Simulation summary

| crystal | symmetry | case | method | remark | result |
|---|---|---|---|---|---|
| Pt6Pd2Cu | P-6m2 | - | r²SCAN | - | density of states within about 0.4 eV of the Fermi level 1.205 states/eV per atom |
| TcPdO4 | P2_1/c | - | AM05 | doubtful: it includes the strain energy of another functional's geometry | energy of formation -1.02 eV/atom |
| Ni4Al (100) surface | Imma | 7.6 Å film | r²SCAN | - | density of states within about 0.2 eV of the Fermi level 0.873 states/eV per atom; spin polarisation near the Fermi level -51.34 %; largest spin moment on one atom 0.672 μB |
| InAl3N2As2 (11-20) surface | P3m1 | 7.3 Å film | HSE | - | electron affinity 4.12 eV |
| V2CS | R-3m | neutral vanadium vacancy (Vac_V), 28-atom cell, from the pure elements | GGA-PBEsol | - | defect formation energy 2.61 eV |
| Zr6PdSe2 | - | (10-10)-oriented film, about 13 Å thick (on the ordered crystal's own axes) | HSE | - | density of states within about 0.2 eV of the Fermi level 0.685 states/eV per atom |
| ordered W0.5Mo0.5Se2 | R3m | neutral molybdenum-on-selenium antisite (Mo_Se) (site 4 of 4), 24-atom cell | r2SCAN+rVV10 | - | mean outward shift of the defect site's first shell of neighbours -0.055 Å; largest shift of a host atom 0.067 Å |
| rock-salt MgSe | Fm-3m | Be substituting for Mg, 1 in 27 | PET-MAD-S 1.6 (machine-learned potential) | - | substitution energy 2.31 eV |